Calculated properties

Zr2TcIr (space group Fm-3m) by r2SCAN → reflectance at 450 nm 52 %, reflectance at 550 nm 53 %, reflectance at 633 nm 56 %, reflectance at 650 nm 56 %
yttrium aluminum silicide Y2AlSi2 (space group Immm) by r2SCAN → reflectance at 450 nm 48 %, reflectance at 550 nm 51 %, reflectance at 633 nm 51 %, reflectance at 650 nm 52 %
Ti2MnGe2 (space group P4/mbm) by r2SCAN → reflectance at 450 nm 46 %, reflectance at 550 nm 49 %, reflectance at 633 nm 50 %, reflectance at 650 nm 50 %
yttrium indium gallium oxide Y4InGaO (space group Cmcm) by r2SCAN → reflectance at 450 nm 43 %, reflectance at 550 nm 46 %, reflectance at 633 nm 51 %, reflectance at 650 nm 51 %
alpha-SnO (space group P4/nmm) by r2SCAN+rVV10 → reflectance at 450 nm 34 %, reflectance at 550 nm 31 %, reflectance at 633 nm 27 %, reflectance at 650 nm 27 %
AgPd5Se8 (space group F-43m) by r2SCAN → reflectance at 450 nm 55 %, reflectance at 550 nm 54 %, reflectance at 633 nm 52 %, reflectance at 650 nm 52 %
YMgIn intermetallic (space group P63/mmc) by r2SCAN → reflectance at 450 nm 42 %, reflectance at 550 nm 44 %, reflectance at 633 nm 48 %, reflectance at 650 nm 49 %
Sc5Pd4Ag intermetallic (space group P4/mmm) by r2SCAN → reflectance at 450 nm 23 %, reflectance at 550 nm 38 %, reflectance at 633 nm 57 %, reflectance at 650 nm 60 %